1. trigonal MgAg5VO6 (P-31c, #163): r²SCAN total magnetic moment per atom 0.00 Bohr magnetons per atom
2. orthorhombic Eu4GeSiS8 (Pmc21, #26): PBE+U total magnetic moment per atom 2.00 Bohr magnetons per atom
3. VCl2 (C2/m), +1.5% shear strain between [010] and [001]: PBE+D3(BJ) total magnetic moment per atom 0.00 Bohr magnetons per atom
4. tetragonal SrMn2Si2 (P4mm, #99): PBE total magnetic moment per atom 0.88 Bohr magnetons per atom